HSE predicts that Ga$_3$NAsSb(100) surface (space group Imm2) (d$_{slab}$ = 7.5 Å) has a vacuum work function of 4.50 eV.
rVV10 gives SrIr$_2$Ge$_2$(100) surface (space group I4/mmm) (d$_{slab}$ = 4.2 Å) a vacuum work function of 4.29 eV.
optPBE-vdW gives the (110) surface of Pt4NiCu5 (space group C2/m) (10.9 Å film) a vacuum work function of 5.26 eV.
HSE gives U$_2$Ni$_2$Sn(100) surface (space group P4/mbm) (d$_{slab}$ = 6.7 Å) a vacuum work function of 3.37 eV.
HSE gives ZrPd$_2$Si$_2$(010) surface (space group Cmc2$_1$) (d$_{slab}$ = 16.8 Å) a vacuum work function of 4.27 eV.
GGA-PBEsol predicts that Y$_2$TeS(11$\bar{2}$0) surface (space group P6$_3$/mmc) (d$_{slab}$ = 6.0 Å) has a vacuum work function of 2.98 eV.
r²SCAN gives a (100)-cut slab of CaPd$_4$In$_2$ (film thickness ~12 Å, plane indexed on the ordered lattice) a vacuum work function of 3.51 eV.
LDA predicts that the (100) surface of Mo4Cr3 (space group I4/mmm) (7.5 Å film) has a vacuum work function of 4.32 eV.
optPBE-vdW predicts that a (110) film of La5ScZn4 (about 8 Å thick, with Cd for the outermost Zn) has a vacuum work function of 3.57 eV.
HSE gives La$_2$Rh$_2$Zn(001) surface (space group C2/c) (d$_{slab}$ = 7.7 Å) a vacuum work function of 3.35 eV.
r²SCAN gives LaRhPdSbAs(100) surface (space group P4/nmm) (d$_{slab}$ = 17.9 Å) a vacuum work function of 4.15 eV.
r²SCAN predicts that Ta$_2$Co$_3$Si(10$\bar{1}$0) surface (space group P6$_3$/mmc) (d$_{slab}$ = 12.5 Å) has a vacuum work function of 4.55 eV.
optB88-vdW gives α-tungsten diphosphide(010) surface (d$_{slab}$ = 7.9 Å) a vacuum work function of 5.18 eV.
HSE predicts that orthorhombic nickel diselenide(100) surface (d$_{slab}$ = 4.8 Å) has a vacuum work function of 4.87 eV.
vdW-DF2 gives titanium monosilicide(010) surface (space group Cmcm) (d$_{slab}$ = 18.6 Å) a vacuum work function of 3.90 eV.
r²SCAN gives BaSrPtZn(11$\bar{2}$0) surface (space group R3m) (d$_{slab}$ = 6.7 Å) a vacuum work function of 2.68 eV.
r²SCAN gives Cs$_2$Te$_3$(100) surface (space group Immm) (d$_{slab}$ = 6.6 Å) a vacuum work function of 3.77 eV.
HSE predicts that Br incorporated on the Se sublattice (next to 3 Ta) in a sheet of VTaCSe$_2$ (5.56% Br-doped) (remark: doubtful) has a vacuum work function of 4.69 eV.
r²SCAN predicts that a (001)-cut slab of WCr$_2$ (approximately 13 Å thick) (remark: doubtful) has a vacuum work function of 3.82 eV.
r2SCAN+SOC gives the (110) surface of La3Ru2Cu4 (space group C2/m) (7.8 Å film) a vacuum work function of 3.07 eV.
HSE predicts that a (100) film of V3Ga2 (about 10 Å thick, with In for the outermost Ga) has a vacuum work function of 4.40 eV.
GGA-PBEsol predicts that the (001) surface of Hf2RuAu6 (space group C2/m) (12.4 Å film) has a vacuum work function of 4.62 eV.
optPBE-vdW predicts that Hf$_3$Zn$_2$(101) surface (space group P4/mmm) (d$_{slab}$ = 9.5 Å) has a vacuum work function of 4.20 eV.
LDA gives the (100) surface of BaIrRhB2 (space group I-4m2) (3.9 Å film) a vacuum work function of 4.30 eV.
HSEsol predicts that the (0001) surface of Fe4Co3 (space group R-3m) (11.3 Å film) has a vacuum work function of 3.93 eV.
mBEEF predicts that a two-dimensional crystal of Ti$_2$VSe$_6$ (space group C2/m) (2 monolayers) has a vacuum work function of 6.04 eV.
HISS gives the (100) surface of LaYBi (space group P4/nmm) (6.9 Å film) a vacuum work function of 3.13 eV.
vdW-DF-C09 gives the (10-10) surface of Y3IrAg2 (space group P-3m1) (17.1 Å film) a vacuum work function of 2.86 eV.
r²SCAN predicts that CoAl$_5$(11$\bar{2}$0) surface (space group P$\bar{3}$m1) (d$_{slab}$ = 8.4 Å) (remark: doubtful) has a vacuum work function of 4.04 eV.
r²SCAN predicts that CaPtSi(001) surface (space group P2$_1$3) (d$_{slab}$ = 12.6 Å) has a vacuum work function of 3.80 eV.
r²SCAN gives the (10-10) surface of TiMoSi (space group P-62m) (17.8 Å film) a vacuum work function of 4.26 eV.
optB88-vdW predicts that a sheet of Pt2Se3Te (space group P2/m) (2 layers) has a vacuum work function of 4.91 eV.